{"formula": "a single Au adatom on Al(110)", "xc": "transition-state theory on r2SCAN+rVV10", "remark": "this method missed its lab check on barriers; the prefactor is assumed, and may be tenfold off", "adatom-surface atom exchange rate per path at 25 °C [s⁻¹]": 29000, "adatom-surface atom exchange rate per path at 100 °C [s⁻¹]": 1.1e+06, "adatom-surface atom exchange rate per path at 250 °C [s⁻¹]": 7.2e+07, "adatom-surface atom exchange rate per path at 400 °C [s⁻¹]": 7.2e+08}
{"formula": "single W adatom on the Cu_0.75Ag_0.25 top layer of Cu(100)", "xc": "transition-state theory on RPBE with r2SCAN+rVV10's prefactor", "remark": "not checked against measurements; the adatom is metastable, as it's lower once it enters or rearranges the surface; the added element's arrangement is assumed; the prefactor is assumed, and may be tenfold off", "adatom-surface atom exchange rate per path at 25 °C [s⁻¹]": 1.3e+08, "adatom-surface atom exchange rate per path at 100 °C [s⁻¹]": 9.8e+08, "adatom-surface atom exchange rate per path at 250 °C [s⁻¹]": 1e+10, "adatom-surface atom exchange rate per path at 400 °C [s⁻¹]": 3.7e+10}